{"compound": "trigonal NbMoSi4C6", "space_group": "P3m1, no. 156", "method": "HSE06", "D(E) averaged from about 0.4 eV below to about 0.4 eV above EF [states/eV per atom]": 0.195, "spin polarisation near the Fermi level [%]": 2.53, "largest atomic spin magnetic moment [μB]": 0.305}